Simulation summary

Task: estimate the r²SCAN result for Pt8Al2Ge [C2/m].
Answer: real part of the dielectric constant at a wavelength of 633 nm -5.2 and dielectric loss factor ε″ at 633 nm wavelength 22

Q: What does r²SCAN give for rhombohedral Ba3LaAl8 [R3m]?
A: The real part of the dielectric constant at a wavelength of 633 nm is -6.2 and the dielectric loss factor ε″ at 633 nm wavelength is 19.